4H-silicon carbide (space group P6₃mc, no. 186), Ru dopant on a C site, 4H polytype, quasi-cubic (k) C site, neutral, 1e20 defects/cm³, averaged over directions by HSE06 (partly with r2SCAN force constants) + T-matrix and Boltzmann transport (remark: the same calculation in r2SCAN missed its lab check; from a small supercell, whose images affect the defect strongly; rough, as it relaxed to another structure than r2SCAN's; that move may be an artifact of one k-point) => LTC at 300 K with a 20 nm boundary MFP 22.7 W/(m·K), LTC at 300 K with a 100 nm boundary MFP 43.1 W/(m·K), LTC at 300 K with a 1000 nm boundary MFP 66.4 W/(m·K)